compound  case  functional  remark  quadrupole coupling C_Q of ¹⁷O [MHz]  field-gradient asymmetry η
amorphous InGaZnO4  O atom (bonded to 3 In and 1 Zn; 3.66 Å from the defect) at interstitial H (charge +1; as a hydroxyl; nearest metals Zn at 2.2 Å, Ga at 2.3 Å, In at 2.4 Å, In at 2.6 Å and Zn at 2.7 Å)  r2SCAN  such values missed their lab check; a learned potential made the glass; the sign means little, as η is near 1  -1.75  0.91